Simulation summary

## uncovered (110) face of molybdenum, Cu atom (in C10H14CuO4; bonded to O and C, and to 3 Mo of the surface) of the adsorbed product of the step Cu(acac)2 → Cu(acac)* + acac*, coverage 0.89 per nm²
PBEsol ΔSCF on r2SCAN+rVV10 geometries results
remark: not checked against measurements; the product may have lower forms; less sure for a transition metal in a compound
core-level Cu 2p3/2 binding-energy shift (relative to Cu bonded to 2 O and 2 C in gaseous Cu(hfac)(vtms), after adding the adsorbate-free surface's work function): -2.26 eV

## MgAl$_2$O$_4$ in non-crystalline form, reaction Mg-O + H2O → Mg-OH + H-O of one molecule with one Mg-O bond, at one 2.14 Å bond picked for a low product, with the attacked Mg bonded to 5 O, and the leaving O to 2 Al and 2 Mg at angles of 106°, 116° and 130° to the bond
r2SCAN on r2SCAN+rVV10 geometries results
remark: barely checked against measurements; a learned potential made the glass; other bonds change too; probably about 0.2 eV too low, to judge by coupled cluster on molecules; the search is unsure in glasses with a metal
activation energy relative to the molecule's lowest-energy state next to the bond: 0.46 eV

## the (332)[1-10] symmetric tilt grain boundary in C11b WSi2
RPBE results
remark: not checked against measurements
separation energy: 2.67 J/m²

## amorphous SiO2 with 4.1 Si-CH3 per nm², recoil ejection of Si(CH3)2 from the surface, kick along the outward normal to the group Si(CH3)2 as a whole, which has 2 Si-O bonds to the surface and whose Si lies 2.64 Å below the highest atom, 1.45 nm² cell at 0 K
DFT-r2SCAN results
remark: not checked against measurements; a learned potential made the glass
frozen-fragment dissociation energy for loss of neutral Si(CH$_3$)$_2$: 11.09 eV

## bare ruthenium(0001) versus amorphous HfO$_2$, OH coverage 6.7 nm⁻², initial uptake of tetrakis(dimethylamido)hafnium after the inhibitor acetylacetone (enol) (100 Pa; a layer with a one-molecule gap in each cell wherever it stays), precursor at 10 Pa
transition-state theory on r2SCAN+rVV10 (no better than guessing on published processes) results
remark: this method missed its lab check on sticking probabilities; first steps on ideal surfaces, not a film's selectivity; one patch of a glass that a learned potential made; the limits are for a further step that takes 1 s or no time; this approach missed its lab check on selectivity; uptake on HfO2 is rough; uptake on Ru(0001) may be too high
lower estimate of log10 of the relative uptake rate, Ru(0001) vs. HfO$_2$, at T = 150 °C: 6.8
lower estimate of log10 of the relative uptake rate, Ru(0001) vs. HfO$_2$, at T = 250 °C: 5.6
lower estimate of log10 of the relative uptake rate, Ru(0001) vs. HfO$_2$, at T = 350 °C: 4.7
upper limit of log10 of the uptake rate on Ru(0001) over that on HfO$_2$ at 150 °C: 17.5
upper limit of log10 of the uptake rate on Ru(0001) over that on HfO$_2$ at 250 °C: 15.0
upper limit of log10 of the uptake rate on Ru(0001) over that on HfO$_2$ at 350 °C: 12.6

## Me-amd* + N$_2$H$_4$* → HMe-amd* + NH$_2$NH* on the Ru(10$\bar{1}$5) surface, HMe-amd: N,N'-dimethylacetamidine, Me-amd: N,N'-dimethylacetamidinate
rev-vdW-DF2 results
remark: not checked against measurements
surface reaction energy ΔE, each adsorbate in its own cell: -0.16 eV

## low-density a-InGaZnO$_4$ (ρ = 4.75 g/cm³), Ga atom (bonded to 5 O; 3.21 Å from the defect) at an O vacancy (charge +2; the missing O was bonded to 2 In and 1 Zn; nearest metals In at 2.2 Å, Zn at 2.3 Å, In at 2.4 Å, Ga at 3.2 Å and In at 3.5 Å)
LAK on r2SCAN geometries results
remark: such values missed their lab check; a learned potential made the glass; includes a lasting rearrangement of the glass
NQCC C_Q for Ga-71: 10.9 MHz

## wurtzite gallium(III) nitride (#186), Fe interstitial, in its lowest form at each charge
DFT-HSE06 results
remark: not checked against measurements
charge-state transition level (2+/+) referenced to the VBM: 1.79 eV
pressure coefficient of the (+2/+1) charge transition level with respect to the valence band edge: -8 meV/GPa
pressure coefficient of the (+2/+1) transition level relative to the conduction band, as depth below the CBM: 46 meV/GPa

## regular O atom near the interface of amorphous SiO2 on β-Ga2O3(-201), 5.8 Å into the amorphous SiO2 from interface 2, total charge +1, reaction: among the atoms of O-H, a step that breaks O-H and forms O-H
DFT-r2SCAN results
remark: one path at one site in one model; not checked against measurements
ΔE$_{rxn}$: 0.32 eV

## association complex formed by MoO2Br2 and AlCl3 in the gas phase before they exchange ligands to yield MoO2BrCl and AlBrCl2, singlet
ωB97X-D3(BJ) results
distance between the Al and Br atoms that become bonded in the reaction: 4.28 Å
Mayer bond order for the aluminum–bromine bond established in the course of the reaction: 0.00

## gaseous TiCl2(NH3), name: amminedichlorotitanium
ωB97M-V//ωB97X-D3(BJ) results
remark: not checked against measurements; a ground state's spin is unsure; spin-contaminated
electron affinity (adiabatic): 0.44 eV
vertical detachment energy of the anion: 0.48 eV

## Co(0001) with 1.2 Cl per nm² on its terrace, etch step *Co + *Cl → CoCl(g) (the Co is an adatom, and takes Cl from the terrace), 0.84 nm² cell
rev-vdW-DF2//r2SCAN+rVV10 results
remark: not checked against measurements; the open-shell product is less sure
overall activation barrier including product desorption (maximum energy increase from any state to a subsequent one): 3.91 eV

## an SnS-type monolayer of GeS, at -1% biaxial strain, uniform polarization reversal at fixed lattice
HSE06 on r2SCAN+rVV10 geometries results
remark: not checked against measurements; not at this method's own saddle
transition barrier between opposite polarization states: 545.70 meV per 4-atom cell

## gas-phase electron-impact dissociative ionization BH$_2$(NH$_3$) + e⁻ → NH$_3$⁺ + BH$_2$ + 2e⁻
CCSD(T)//ωB97X-D3(BJ) results
remark: not checked against measurements
minimum energy thermochemically required for the reaction at 0 K: 11.42 eV

## a-In–Ga–Zn–O with cation ratio In:Ga:Zn = 5:1:3, In atom (neighbours O at 2.08, 2.09, 2.11, 2.22 and 2.34 Å; nearest metal Ga at 3.13 Å; 2.48 Å from the defect) at an O vacancy (charge +1; the missing O was bonded to 3 In and 1 Zn; nearest metals Zn at 1.8 Å, In at 2.2 Å, In at 2.3 Å, In at 2.5 Å and In at 3.6 Å)
LAK on r2SCAN geometries results
remark: not checked against measurements; a learned potential made the glass; it may ionize in a larger cell; the isotropic part lacks core polarization; this form is never the stable one in HSE06
¹¹⁵In Fermi contact hyperfine coupling: 83.0 MHz
A$_{min}$(¹¹⁵In) (hyperfine principal value of smallest magnitude): 81.0 MHz
principal value of A(¹¹⁵In) with the second-largest magnitude: 81.0 MHz
¹¹⁵In hyperfine coupling tensor principal component (largest in magnitude): 88.0 MHz

## hydrogen interstitial defect in a-Ga-Zn-O, Ga/Zn = 5/1, mean over samples, Fermi level at the conduction band minimum, against ½H2
HISS results
remark: a learned potential made the glass; the activation energy is too high, to judge by measurements
ΔE$_f$(min) + ΔE$_m$(long-range) for charge state +1: 1.50 eV